| Crystal | Symmetry | Case | Method | Remark | Formation energy E_f [eV] |
|---|---|---|---|---|---|
| Hf3Ti7Ga3Sb3 | P-62m | neutral Sb interstitial, 32-atom cell, from the pure elements | HSE06 | doubtful: it includes the strain energy of another functional's geometry | 0.02 |
| Bi4Y5S | I4/m | neutral point defect V_Y (next to 4 Bi and 2 S), 30-atom cell, chemical potentials of the pure elements | r²SCAN+SOC | doubtful: it includes the strain energy of another functional's geometry | 2.12 |
| Al9PtMoW | P312 | neutral point defect V_Al (site 2 of 4), 36-atom cell, chemical potentials of the pure elements | SevenNet-l3i5 (machine-learned potential) | - | 1.36 |
| Al5Ni4Ru | P4/m | neutral point defect Ru_Ni, 30-atom cell, chemical potentials of the pure elements | TM | doubtful: it includes the strain energy of another functional's geometry | -0.12 |
| Sn2S3Te | P3m1 | neutral point defect V_S (site 5 of 6), 48-atom cell, chemical potentials of the pure elements | r²SCAN | doubtful: it includes the strain energy of another functional's geometry | 1.79 |
| ZrSc3 | C2/m | neutral point defect V_Zr, in the scandium-rich limit, using a cell of 32 atoms | r²SCAN | - | 1.79 |
| AlMoTa2N2 | P4/nmm | neutral point defect V_Ta (site 2 of 2), 48-atom cell, chemical potentials of the pure elements | HSE06 | doubtful: it includes the strain energy of another functional's geometry | -0.24 |
| VTa5CN5 | P3m1 | neutral point defect v_V, 48-atom cell, chemical potentials of the pure elements | HSE06 | doubtful: it includes the strain energy of another functional's geometry | 3.74 |
| Cu6Zn6In | C2/m | neutral In-on-Cu antisite (site 2 of 2), 26-atom cell, from the pure elements | LDA | doubtful: it includes the strain energy of another functional's geometry | 1.13 |
| TaNb14Mo | P4/mmm | neutral Nb vacancy (site 5 of 5), 32-atom cell, from the pure elements | r²SCAN+SOC | doubtful: it includes the strain energy of another functional's geometry | 2.95 |
| Pt2STe3 | - | neutral Pt vacancy (next to 1 S and 5 Te) in a sheet, 36-atom cell, from the pure elements | r²SCAN | doubtful: the cell, or its vacuum, may be too small for this result | 2.75 |
| Al3InAs3Sb | R3m | neutral point defect In_i, 32-atom cell, chemical potentials of the pure elements | r²SCAN+D3(BJ) | - | 3.24 |
| GaBPSb | P3m1 | neutral point defect Ga_i, 36-atom cell, chemical potentials of the pure elements | TM | doubtful: it includes the strain energy of another functional's geometry | 3.06 |
| PtCaGe | P31m | neutral point defect Ca_Pt (next to 6 Ca and 3 Ge), 27-atom cell, chemical potentials of the pure elements | HSE06 | doubtful: it includes the strain energy of another functional's geometry | 3.37 |
| SnGe5Se3Te3 | Cm | neutral point defect Sn_i, 36-atom cell, chemical potentials of the pure elements | PBEsol | doubtful: a label or description may not fit the structure that was computed | 1.80 |
| ZrNiF6 | R-3 | neutral point defect V_Zr, 32-atom cell, chemical potentials of the pure elements | r²SCAN | doubtful: two programs disagree under PBEsol | 19.81 |
| Sn4S3Se3Te2 | Pm | neutral point defect V_Sn (next to 2 S and 4 Se), 24-atom cell, chemical potentials of the pure elements | MACE-MPA-0 (machine-learned potential) | doubtful: it includes the strain energy of another functional's geometry | 3.05 |
| BaCaCu2Si2 | P-3m1 | neutral Ca vacancy, 24-atom cell, from the pure elements | LDA | doubtful: it includes the strain energy of another functional's geometry | 4.48 |
| PtSTe | P21/m | neutral point defect V_Pt, 24-atom cell, chemical potentials of the pure elements | PBEsol | - | 2.07 |
| MoWSe4 | R3m | neutral point defect Se_Mo, 24-atom cell, chemical potentials of the pure elements | MACE-MPA-0 (machine-learned potential) | doubtful: it includes the strain energy of another functional's geometry | 4.42 |
| RhMg4Ca | Pmma | neutral point defect Mg_Rh, 24-atom cell, chemical potentials of the pure elements | r²SCAN+SOC | doubtful: it includes the strain energy of another functional's geometry | 2.14 |
| Ga9Cu2Sc3 | Immm | neutral point defect V_Cu, 42-atom cell, chemical potentials of the pure elements | r²SCAN | - | 0.46 |
| Bi2AuZr6 | P31m | neutral point defect H_i, 27-atom cell, chemical potentials of the pure elements | PET-OMAD-S (machine-learned potential) | - | -0.79 |
| Ba8ZnGa2 | P-1 | neutral Ga interstitial, 33-atom cell, from the pure elements | r²SCAN | - | -0.57 |
| Al2PAs | P1 | neutral H interstitial, 32-atom cell, from the pure elements | PBEsol | doubtful: it relaxed to a cell whose proportions differ from the given one's by over 8% | 1.98 |
| Mg15Sb | P-6m2 | neutral point defect V_Mg (site 2 of 5), in the antimony-rich limit, using a cell of 48 atoms | r²SCAN | - | 0.96 |
| GaAgSr2 | P21/m | neutral point defect V_Sr (next to 4 Ag and 3 Ga), 32-atom cell, chemical potentials of the pure elements | r²SCAN | - | 1.96 |
| InAu4Sb | P2/c | neutral point defect In_Sb, 24-atom cell, chemical potentials of the pure elements | PET-OMAD-S (machine-learned potential) | - | -0.50 |
| MgBaSiS4 | P21/m | neutral point defect V_Mg, 28-atom cell, chemical potentials of the pure elements | GAM | - | 2.50 |
| Sn12SrNa10 | I-43m | neutral point defect H_i, 46-atom cell, chemical potentials of the pure elements | PBEsol | doubtful | 0.75 |
| FeWNb14 | P4/mmm | neutral point defect V_Nb (site 1 of 5), 32-atom cell, chemical potentials of the pure elements | HSE06 | doubtful: it includes the strain energy of another functional's geometry | 3.17 |
| Ca8Sr3Ba3 | P-1 | neutral point defect V_Ba (next to 2 Ba, 6 Ca and 4 Sr), 28-atom cell, chemical potentials of the pure elements | MACE-MPA-0 (machine-learned potential) | - | 0.87 |